DFT results

(100) crystal plane of beta-phase ZrF<sub>4</sub>, as a surface, reaction ZrCl3* + F* + HCl(g) → ZrCl4* + HF(g) at a top Zr atom (originally bonded to 6 F), 1.54 nm² cell by r2SCAN+rVV10 (remark: not checked against measurements; a state may be metastable) -> reaction energy of the ligand's uptake 0.81 eV
a-In–Ga–Zn–O with cation ratio In:Ga:Zn = 2:1:2, In atom (bonded to 6 O; 3.41 Å from the defect) at interstitial H (charge +1; as a hydroxyl; nearest metals In at 2.6 Å, In at 2.7 Å, Zn at 2.7 Å, Zn at 2.8 Å and Zn at 3.0 Å) by r2SCAN (remark: not checked against measurements; a learned potential made the glass; without the cell's charged background, about 0.2 eV higher per unit of positive charge; with the core hole its sign may differ) -> In 1s binding energy shift without final-state effects, relative to the In average in the defect-free film -0.24 eV, initial-state ΔBE(In 1s) vs. the same atom without the defect 0.15 eV
vapor-phase elimination of atomic H from RuH<sub>3</sub> to give RuH<sub>2</sub> by PBE0-D3(BJ)//ωB97X-D3(BJ) (remark: not checked against measurements) -> ΔE<sub>diss</sub>(0 K) 2.43 eV
SiO2 on Si0.75Ge0.25(110) strained to Si, model's only Si atom bonded to three Ge and one Si in the Si0.75Ge0.25 in a stack by PBEsol on HSE06 geometries (remark: atoms' shifts narrowly missed their lab check; one small model of the interface; the frozen core made Si's shifts 12% too large in test molecules) -> initial-state Si 2p binding-energy shift (relative to the mean line inside the Si0.75Ge0.25) 0.07 eV
Al(N(CH<sub>3</sub>)<sub>2</sub>) adsorbed on Al/Sc-terminated Al<sub>3</sub>Sc(111) by rev-vdW-DF2 (remark: this method missed its lab check) -> reaction energy to form it from solid aluminum and gaseous CH<sub>4</sub>, NH<sub>3</sub> and H<sub>2</sub> 1.15 eV
Cd substitutional at the W site of freestanding single-layer 2H-WSe<sub>2</sub> by dielectric-dependent range-separated hybrid r2SCAN (remark: such values missed their lab check) -> donor level (+/0) above E<sub>v</sub> 0.46 eV, donor level (+/0) below E<sub>c</sub> 2.12 eV, vacuum-aligned ε(+1/0) -5.31 eV, acceptor level (0/-) above E<sub>v</sub> 1.28 eV, acceptor level (0/-) below E<sub>c</sub> 1.29 eV, vacuum-aligned ε(0/-1) -4.48 eV
gaseous MoCp(NH2)⁺, quartet, cation of: amido(cyclopentadienyl)molybdenum by ωB97M-V//ωB97X-D3(BJ) (remark: the doublet is spin-contaminated, so the true gap may differ much) -> electronic energy of the S = 1/2 state relative to the S = 3/2 state 0.41 eV
gaseous GaCl3(PMe3), name: trichloro(trimethylphosphine)gallium by ωB97X-D3(BJ) -> Hirshfeld charge q(Ga) 0.33 e, Hirshfeld charge on each Cl atom -0.26 e, Hirshfeld charge on the trimethylphosphine ligand 0.46 e
(110)-oriented germanium with hydrogen surface termination outside the reaction site, band of the Si-H stretch of SiH2 bonded to Ge and Si (2 modes per cell) at the reacting site after the step Si2H6(g) → Si2H5* + H* (at two bonded surface atoms (bare Ge and bare Ge)), 1.4 nm² cell by PBEsol (remark: not checked against measurements; the product may have lower forms) -> IR intensity per cell with the field normal to the surface 6.1 km/mol
As substituting for Si at the coincidence interface of C54 TiSi2(001) with two sheets of graphene, substituting for Si 1.7 Å from the interface plane, one solute atom per 0.59 nm², matched at 1:4 surface cells, rotated by 0.1°, graphene strained by -2.8% and -3.4%, with a the shortest axis and c the longest by r2SCAN+rVV10 (remark: not checked against measurements; an idealized interface, with no sites tried inside the graphene) -> E<sub>seg</sub> relative to a substitutional site in bulk TiSi<sub>2</sub> (negative if bound) -0.49 eV
zircon-type HfSiO<sub>4</sub>, B<sub>Si</sub> defect, charge +1, spin 1, about C2v symmetry, nucleus: B with 4 O at 1.41 to 1.55 Å, part of the defect, 1.55 Å from the atom with the most spin by HSE06 (remark: a lower, rearranged state exists) -> nuclear quadrupole coupling constant of ¹¹B -1.43 MHz, η 0.76, Voronoi atomic spin population ρ -0.027 electrons, s contribution to the site's PAW-sphere spin magnetisation -0.009 electrons, PAW-sphere p spin population of the atom -0.027 electrons
amorphous SiBCN with 8% H (modelled as Si28B24N54C8H10), reaction B-N + NH3 → B-NH2 + H-N of one molecule with one B-N bond, at one 1.45 Å bond picked as typical, with the attacked B bonded to 2 N and 1 C, and the leaving N to 1 B and 2 Si at angles of 104° and 116° to the bond, with the molecule beside it, before it reacts by r2SCAN+rVV10 (remark: the glass is a bond-switching model; other bonds change too) -> Bader charge on B at the site of attack 2.12 e, Bader charge on the leaving N atom -2.31 e, AIM charge on the nitrogen atom from the reactant molecule -1.42 e, Bader charge of the transferred hydrogen 0.48 e
GeAsSe in Pnna, no. 52, Br<sub>Se</sub> defect by r2SCAN+rVV10 -> distance between Br and its nearest neighbor Ge in the +1 charge state 2.47 Å, off-centre displacement of the Br atom at charge +1 0.12 Å, distance between Br and its nearest neighbor Ge in the -1 charge state 2.36 Å, off-centre displacement of the Br atom at charge -1 0.13 Å
N<sub>2</sub>H<sub>4</sub>(ads) → NH<sub>2</sub>NH(ads) + H(ads) on the Ir(211) surface by r2SCAN+rVV10//rev-vdW-DF2 (remark: not checked against measurements) -> surface reaction energy ΔE, each adsorbate in its own cell -0.63 eV
clean (110) facet of Mo, pentanenitrile adsorbed, 1.12 nm² cell by transition-state theory on optB88-vdW//r2SCAN+rVV10 (remark: not checked against measurements) -> Arrhenius E<sub>des</sub> for intact molecular desorption at 250 °C 3.34 eV, log10[k<sub>des</sub>,mol (s⁻¹)] at 150 °C -21.0, log10[k<sub>des</sub>,mol (s⁻¹)] at 250 °C -13.4, log10[k<sub>des</sub>,mol (s⁻¹)] at 350 °C -8.2, log10[k<sub>des</sub>,mol (s⁻¹)] at 450 °C -4.6
gas-phase ion-pair formation e⁻ + GeH3(SiMe3) → GeH3⁻ + SiMe3⁺ + e⁻ by r2SCAN-D4//ωB97X-D3(BJ) (remark: not checked against measurements) -> thermochemical threshold at 0 K 7.77 eV